Ca3Pt8In (space group Cm, #8) by PBEsol → electronic density of states near the Fermi level (within about 0.4 eV) 0.464 states/eV per atom
ScU3Co6Ge2 (space group P3m1, #156) by PBEsol+SOC → electronic density of states near the Fermi level (within about 0.4 eV) 1.349 states/eV per atom, maximum site-projected spin moment 0.694 Bohr magnetons, maximum absolute local orbital moment 0.427 Bohr magnetons, ΔH_mix relative to U2Co3Ge (P63/mmc) and Sc2Co3Ge (P63/mmc) 17.48 meV atom⁻¹
Nb2Mn3Ge (space group R-3m, #166), Ge_Nb^{0}, periodic cell with 24 atoms by HSE06 → electronic density of states near the Fermi level (within about 0.4 eV) 0.566 states/eV per atom, spin polarization near the Fermi level 17.85 %, maximum site-projected spin moment 3.560 Bohr magnetons
LaZrPd6 (space group P4/mmm), neutral Pd vacancy (next to 8 Pd and 4 Zr), 32-atom cell by r²SCAN+SOC → electronic density of states near the Fermi level (within about 0.4 eV) 0.187 states/eV per atom
YPtAs (space group P63/mmc, #194) by MS-B86bl → electronic density of states near the Fermi level (within about 0.4 eV) 0.271 states/eV per atom
Ta8Ag (space group I4/mmm, #139), In_Ag, 1/5 substitution by HISS → electronic density of states near the Fermi level (within about 0.4 eV) 0.655 states/eV per atom
Ni6In2SnSb (space group P-6m2, #187), V_Ni^{0} (next to 3 In, 5 Ni and 3 Sn), periodic cell with 30 atoms by AM05 → electronic density of states near the Fermi level (within about 0.4 eV) 0.644 states/eV per atom
TiCoAl (space group P63/mmc, #194) by r²SCAN+rVV10 (remark: doubtful: the average over energy may be far from the value at the Fermi level itself, and can even change the other way) → electronic density of states near the Fermi level (within about 0.4 eV) 0.325 states/eV per atom
ScHfPd6 (space group P4/mmm), Au substituting for Pd (next to 4 Hf and 8 Pd), 1 in 24 by LDA (remark: doubtful: the average over energy may be far from the value at the Fermi level itself, and can even change the other way) → electronic density of states near the Fermi level (within about 0.4 eV) 0.210 states/eV per atom
Ta5Mo4Fe (space group P4/mmm, #123), V_Mo^{0} (14-fold site), periodic cell with 40 atoms by r2SCAN → electronic density of states near the Fermi level (within about 0.4 eV) 0.734 states/eV per atom, spin polarization near the Fermi level 3.23 %, cell spin magnetic moment 3.332 Bohr magnetons, maximum site-projected spin moment 1.837 Bohr magnetons
W3GeSi5 (space group Fmm2, #42) by MS-B86bl → electronic density of states near the Fermi level (within about 0.4 eV) 0.132 states/eV per atom
Fe2CoCuN (space group P4/mmm, #123), P_N, 1/8 substitution by PBEsol → electronic density of states near the Fermi level (within about 0.4 eV) 0.962 states/eV per atom, spin polarization near the Fermi level -32.59 %, cell spin magnetic moment 37.6 Bohr magnetons, maximum site-projected spin moment 2.048 Bohr magnetons
YPdZn (space group P31m, #157), Ga_Zn, 1/9 substitution by TM → electronic density of states near the Fermi level (within about 0.4 eV) 0.660 states/eV per atom
CaTi2O4 (space group Cmcm, #63), Sc_Ca, 1/6 substitution by LDA → electronic density of states near the Fermi level (within about 0.4 eV) 0.459 states/eV per atom
Pd4Zn2SnGe (space group P4/mmm) by SOGGA → electronic density of states near the Fermi level (within about 0.4 eV) 0.388 states/eV per atom
G-phase Ti6Ni7Al16, Sn_Al (12-fold site), 1/16 substitution by HSE06 → electronic density of states near the Fermi level (within about 0.4 eV) 0.265 states/eV per atom